First-principles data

## Ga$_2$Y$_6$O [P2$_1$/c, No. 14]
r2SCAN results
average Y Bader charge: 1.15 e
average Ga Bader charge: -2.67 e
average O Bader charge: -1.57 e

## Zr3Co4Ga2 [C2/m]
r2SCAN results
remark: metallic, and in good metals electrons carry most of the heat
bulk-to-shear modulus ratio: 3.03
speed of sound (longitudinal): 4.85 km s⁻¹
shear wave velocity: 2.32 km s⁻¹
average sound velocity: 2.61 km s⁻¹
Debye characteristic temperature: 311 K
minimum lattice contribution to the thermal conductivity: 0.85 W m-1 K-1

## CuPt$_5$Pd$_4$ [P4/mmm, No. 123]
r2SCAN results
ρλ figure of merit along the worst transport axis: 8.37 ×10⁻¹⁶ Ω m²
degree of transport spin polarisation: 8 %

## Y2Re3Al [P63/mmc]
r2SCAN results
Y 4d projected DOS at the Fermi level (states/eV per Y atom): 0.59
Re 5d projected DOS at the Fermi level (states/eV per Re atom): 0.48
Al 3p projected DOS at the Fermi level (states/eV per Al atom): 0.30

## PuCsHCl$_6$ [P1, No. 1]
r2SCAN+U results
VBM-referenced center of mass of the occupied H 1s partial DOS: -5.51 eV
chlorine 3p occupation number per atom: 5.4
VBM-referenced center of mass of the occupied Cl 3p partial DOS: -1.34 eV

## C9H11AlO2Se [P-1]
r2SCAN+rVV10 results
electron effective mass m*: 3.10 m_0

## BiMnBaF [P4/nmm, No. 129]
r2SCAN+rVV10 results
electron effective mass m*: 1.70 m_0

## RhHf$_2$Ge [P2$_1$/m, No. 11]
r2SCAN results
germanium 4p occupation number per atom: 3.2
germanium 4p band centre (filled states only, Fermi level at zero): -3.39 eV

## La$_2$SbO$_2$ [I4/mmm, No. 139]
r2SCAN results
volume-specific absorption cross-section σ$_{abs}$/V of a small sphere in H₂O (400–700 nm): 4.4 μm²/μm³
volume-specific absorption cross-section σ$_{abs}$/V of a small sphere in H₂O (700–1350 nm): 29 μm²/μm³

## Ni$_4$As$_3$SeS$_4$ [R3, No. 146]
r2SCAN results
nickel 3d occupation number per atom: 8.7
nickel 3d band centre (filled states only, Fermi level at zero): -2.69 eV
arsenic 4s occupation number per atom: 1.8
arsenic 4s band centre (filled states only, Fermi level at zero): -11.16 eV
arsenic 4p occupation number per atom: 3.3
arsenic 4p band centre (filled states only, Fermi level at zero): -4.12 eV

## NbInOCl$_4$ [C2, No. 5]
r2SCAN+rVV10 results
hole effective mass at 2 degrees from the crystallographic c direction: 0.33 m_0
hole effective mass along [010]: 2.4 m_0
hole effective mass at 2° from the a* axis: 4.1 m_0

## Pt$_2$Fe [Immm, No. 71]
r2SCAN results
Fermi-level DOS including spin-orbit effects: 0.61 per eV per atom
E$_{coh}$ with spin-orbit coupling: 5.23 eV atom⁻¹

## GaAgSe$_2$ [P$\bar{4}$m2, No. 115]
r2SCAN+rVV10 results
electric field gradient (EFG) V$_{zz}$ at selenium nuclei: -24.4 ×10²¹ V/m²
Se quadrupolar asymmetry parameter η$_Q$: 0.53

## Cr3MnIr12 [P4/mmm]
r2SCAN results
bare plasma frequency ω$_{pl}$: 5.72 eV
root-mean-square Fermi velocity: 5.05 ×10⁵ m/s
ρ$_{0λ}$ product: 8.35 ×10⁻¹⁶ Ω m²
ħω_p,min: 5.02 eV
ω$_p$,max: 6.04 eV
product of resistivity and electron mean free path along the most favourable axis: 7.42 ×10⁻¹⁶ Ω m²

## PdSc$_3$ [Pnma, No. 62]
r2SCAN results
E$_f$: -0.5 eV atom⁻¹

## AuPtSc$_2$Ge$_2$ [P3m1, No. 156]
r2SCAN results
average QTAIM atomic volume of Sc: 11.0 Å^3
average QTAIM atomic volume of Pt: 24.9 Å^3
average QTAIM atomic volume of Au: 25.0 Å^3
average QTAIM atomic volume of Ge: 18.3 Å^3